Task: estimate the r²SCAN result for SrAcB12 [Fm-3m].
Answer: wavelength of the dip in reflectivity 730 nm and reflectivity at the dip wavelength 3 %

Q: What does r²SCAN give for TiNiRhGa [F-43m]?
A: The wavelength of the dip in reflectivity is 510 nm and the reflectivity at the dip wavelength is 42 %.

Q: What does r²SCAN give for SrPdSn2 [Cmcm]?
A: The wavelength of the dip in reflectivity is 670 nm and the reflectivity at the dip wavelength is 44 %.

Q: What does r²SCAN give for ScRuRhIn [F-43m]?
A: The wavelength of the dip in reflectivity is 490 nm and the reflectivity at the dip wavelength is 38 %.